trigonal Nb3TiSi2Sn2 (P-3m1), P-3m1 order with 5% unlike pairs by M06-SX -> theoretical VBM–CBM gap 0.00 eV
rhombohedral NaLaIn2I6 (R3), -1.5% uniaxial strain along [0001] by PBEsol -> volume 42.8 Å³ per atom
hexagonal MgIn2N (P63/mmc) by SevenNet-0 (machine-learned potential) -> minimum optical phonon frequency ω_min at the Γ point (imaginary modes negative) -162.9 1/cm
BaCaAl2O5 (Cm) by PBEsol -> crystallographic density Dx 4.643 g/cm3, nearest-neighbor distance averaged over all atoms 1.970 angstrom, cell length a 7.847 angstrom, length of lattice vector c 5.516 angstrom, β (conventional cell) 134.7 °, mean distance d_avg of the 8 nearest atoms from the Ba site 2.690 angstrom
tetragonal GdCoPb5 (P4/mmm), -1% biaxial strain in the (001) plane by HSE06 -> magnetic moment 1.28 μB/atom
rhombohedral Nb2GaAl3 (R-3m) by PET-MAD-S 1.6 (machine-learned potential) -> ΔEf -0.33 eV/atom
rhombohedral TiVO3 (R3c) by ωB97X -> theoretical minimum direct band gap 5.967 eV, maximum local spin moment 2.407 Bohr magnetons
C6H3Cl3 (C2/c), at 2 GPa by rVV10 -> volume 12.7 Å³ per atom
CoZr4N5 (I4/m), spins alternating (001) planes by HSE06 -> magnetic moment 0.00 μB/atom
monoclinic Sc5GaN6 (C2/m), +3% biaxial strain in the (001) plane by MS1 (remark: doubtful) -> me* 0.34 m₀
orthorhombic Zr3AlTe (Cmcm) by PET-OMAD-S (machine-learned potential) -> ΔEf -0.40 eV/atom
monoclinic BaTiS4 (C2/c) by MGGAC -> theoretical VBM–CBM gap 1.89 eV
cubic TiRhAuSn (F-43m) by PBEsol -> minimum optical phonon frequency ω_min at the Γ point (imaginary modes negative) 46.77 1/cm
hexagonal MoPt2 (P6/mmm) by WC (remark: doubtful: it includes the strain energy of another functional's geometry) -> ΔEf -0.21 eV/atom
Hf2Zr2Al3 (P6/mmm), +1% biaxial strain in the (0001) plane by PBEsol -> volume 19.3 Å³ per atom
monoclinic Mg2PdAu3Zn10 (Cm) by PET-OMat-S (machine-learned potential) -> ΔEf -0.25 eV/atom